DFT-LDA predicts that the (110) surface of tetragonal RuRh$_2$Pt [P4mm] (film thickness 5.7 Å) has a D(E) averaged from about 0.2 eV below to about 0.2 eV above E$_F$ of 1.422 states/eV per atom.
DFT-LDA gives the (11$\bar{2}$0) surface of trigonal Ru$_5$RhPt$_2$ [P3m1] (film thickness 5.4 Å) a D(E) averaged from about 0.2 eV below to about 0.2 eV above E$_F$ of 1.493 states/eV per atom.
HISS gives tetragonal CaMgIn [P4/nmm] (remark: doubtful) a D(E) averaged from about 0.2 eV below to about 0.2 eV above E$_F$ of 0.325 states/eV per atom.
r2SCAN meta-GGA predicts that the (10$\bar{1}$0) surface of hexagonal LaPtPdIn [P6$_3$mc] (film thickness 12.0 Å) has a D(E) averaged from about 0.2 eV below to about 0.2 eV above E$_F$ of 0.569 states/eV per atom.
r²SCAN+SOC gives the (10$\bar{1}$0) surface of hexagonal Mg$_3$Y$_3$PtPd$_2$ [P$\bar{6}$2m] (film thickness 6.3 Å) a D(E) averaged from about 0.2 eV below to about 0.2 eV above E$_F$ of 0.737 states/eV per atom.
DFT (PBEsol) predicts that the (110) surface of tetragonal NbCu$_2$Zn$_3$ [P4/mmm] (film thickness 6.0 Å) (remark: doubtful) has a D(E) averaged from about 0.2 eV below to about 0.2 eV above E$_F$ of 0.691 states/eV per atom.
SG4 gives tetragonal ordered Ta$_{0.8}$Nb$_{0.2}$W [P4/mmm] a D(E) averaged from about 0.2 eV below to about 0.2 eV above E$_F$ of 0.707 states/eV per atom.
r²SCAN+SOC predicts that the (101) surface of tetragonal Nb$_4$GaGe [P4/mcc] (film thickness 4.0 Å) has a D(E) averaged from about 0.2 eV below to about 0.2 eV above E$_F$ of 0.896 states/eV per atom.